{"compound": "hexagonal BN", "system": "Naᵢ defect", "method": "HSE06", "nearest-neighbour Na–N distance, charge state +1 [Å]": 2.40, "nearest-neighbour Na–N distance, charge state 0 [Å]": 2.29}